DFT results

DFT-r2SCAN predicts that the Mg-Rh-Ir-Ga compound MgRhIrGa in F-43m, No. 216 has an interband ε2 (3 eV) of 12 and an interband ε2 (5 eV) of 4.8.

DFT-r2SCAN gives Y2MgCu3Ge4 (yttrium magnesium copper germanide) in P-4m2, No. 115 a nearest neighbours (Cu–Ge) of 2.34 Å, a nearest neighbours (Mg–Ge) of 2.59 Å and a nearest neighbours (Y–Ge) of 3.11 Å.

DFT-r2SCAN predicts that Ag2CuPuO6 in C2/m has a magnetisation of 0.090 T and a spin polarisation at Fermi level of 79 %.

DFT-r2SCAN predicts that YWGe3 (yttrium tungsten germanide) in P63/mmc, No. 194 has a mean Bader basin volume (Y) of 15.8 Å³, a mean Bader basin volume (W) of 17.3 Å³ and a mean Bader basin volume (Ge) of 20.5 Å³.

DFT-r2SCAN predicts that SrNiPdAs2 in I4/mmm has a shear modulus of 45.2 GPa, a Young's modulus of 118 GPa, a Poisson ratio of 0.30, a density of 7.28 g/cm³, a hydrostatic bulk modulus of 99.8 GPa and a universal anisotropy index of 0.19.

DFT-r2SCAN predicts that Y2RuGa in P4/mmm has a nearest neighbours (Y–Ru) of 2.96 Å and a nearest neighbours (Y–Ga) of 3.09 Å.

DFT-r2SCAN predicts that CaInF5 (calcium indium fluoride) in Immm, No. 71 has an elastic constant (C11) of 194 GPa, an elastic constant (C12) of 44.2 GPa, an elastic constant (C13) of 16.3 GPa, an elastic constant (C22) of 107 GPa, an elastic constant (C23) of 10.8 GPa and an elastic constant (C33) of 249 GPa.

r2SCAN+rVV10 predicts that Nb1 S1 Se1 in P63mc, No. 186 has a field gradient Vzz (S) of -2.79 ×10²¹ V/m², a field gradient's asymmetry (S) of 0.11, a quadrupole coupling size (S) of 4.68 MHz and a highest NQR line (S) of 2.34 MHz.